First-principles data

According to r²SCAN+rVV10, the reaction Al-N-H* + SiH2Cl2 → Al-N-SiH2Cl* + HCl (next cycle's ligand exchange; following N-H* + AlMe3 → N-AlMe2* + CH4 and then N-AlMe2* + NH3 → N-AlMe(NH2)* + CH4 and then N-AlMe(NH2)* + NH3 → N-Al(NH2)2* + CH4; the grafted Al is bonded to one N and two NH2 of the surface) on NH2/NH-terminated β-Si3N4(0001) (6.0 and 6.0 nm⁻², respectively) (1.50 nm² cell) has a Si-N distance at the transition state (a bond that the reaction forms) of 1.73 Å, a N-H distance at the transition state (a bond that the reaction breaks) of 1.61 Å and a Si-Cl distance at the transition state (a bond that the reaction breaks) of 2.99 Å.